Simulation summary

r2SCAN+rVV10 gives LiZnGaSe3 (space group Cm) a bulk modulus B0 of 48 GPa. r²SCAN gives the (001) face of Hf4Co2In5 (space group P2/m, no. 10) a specific surface energy of 1.3 J/m^2. r²SCAN gives the (001) face of SrRu2As2 (space group I4/mmm, no. 139) an electron work function of 1.6 eV. r2SCAN+rVV10 predicts that the (1-10) surface of In7NbSe20 (space group P1) has a specific surface energy of 0.1 J/m^2.